Computed values

* Sc$_{2}$Mg$_{2}$Ag$_{3}$Zn in P$\bar{4}$m2, no. 115: r2SCAN ħω_p (intraband, unscreened) 4.86 eV, energy of the lowest plasmon mode 11.56 eV, plasmonic FOM (−Re ε/Im ε) at 633 nm 0.59, solar absorptance at zero transmittance 35 %, daylight transmittance of a 10 nm film 44 %, hyperbolic window width 0.00 eV
* Zr$_{3}$Pd$_{4}$Cu$_{2}$ in C2/m, no. 12: r2SCAN ħω_p (intraband, unscreened) 3.19 eV, unscreened plasma energy (minimum over polarisation directions) 2.49 eV, energy of the lowest plasmon mode 11.56 eV, solar absorptance at zero transmittance 50 %, daylight transmittance of a 10 nm film 24 %, hyperbolic window width 0.00 eV
* Sc$_{3}$NiIr in Pmmn, no. 59: r2SCAN ħω_p (intraband, unscreened) 3.21 eV, unscreened plasma energy (minimum over polarisation directions) 2.62 eV, energy of the lowest plasmon mode 13.61 eV, solar absorptance at zero transmittance 46 %, daylight transmittance of a 10 nm film 25 %, hyperbolic window width 0.00 eV
* La2Pt2GeAs in P-6m2: r2SCAN ħω_p (intraband, unscreened) 3.20 eV, unscreened plasma energy (minimum over polarisation directions) 1.98 eV, energy of the lowest plasmon mode 13.19 eV, plasmonic FOM (−Re ε/Im ε) at 633 nm 0.06, solar absorptance at zero transmittance 51 %, daylight transmittance of a 10 nm film 46 %